Calculated properties

| crystal | space group | system | method | calculated electronic band gap [eV] |
|---|---|---|---|---|
| CaCdCl₄ | C2/m, no. 12 | - | PBE+D3(BJ) | 3.76 |
| TaWMo₂ | Cmm2, no. 35 | (010) face, 11.4 Å thick film | GGA-PBE | 0.00 |
| Ba₂ZrRuO₆ | P4/mmm, no. 123 | - | WC | 0.00 |
| ordered In₀.₅Ga₀.₅Te | - | 2D slab | DFT-LDA | 1.27 |
| SrSnN2 | P4/nmm | (100) surface, 4.0 Å film | TPSS | 0.52 |
| Sn3Ge3N8 | Pm | - | HSEsol | 2.00 |
| SrZnOS (strontium zinc oxysulfide) | Cmcm, no. 63 | - | HSE06@PBE | 3.70 |
| Rb4IrCuC4 | P-3m1 | - | GGA-PBE | 0.69 |
| PbSeO₃ (lead selenite) | - | 2D slab | GGA-PBE | 3.56 |
| In (indium) | - | slab cut parallel to the (110) plane, roughly 13 angstroms thick | GGA-PBEsol | 0.00 |
| ordered Mg₀.₅Cd₀.₅Se | I4̄2d, no. 122 | - | PBE+D3 | 1.45 |
| AlGaBP₃ | Pm, no. 6 | - | PW91 | 0.90 |